Computed values

formula	theory	closest Ni separation at the energetically most favourable adsorption site [Å]	height above the topmost atom of the clean surface at the most stable adsorption site [Å]	Bader charge q in the most favorable site [e]	absolute Hirshfeld spin moment of the adatom at its most stable site [Bohr magnetons]
single Ti adatom on uncoated NiAl(110)	r2SCAN+rVV10	2.36	1.75	0.92	1.56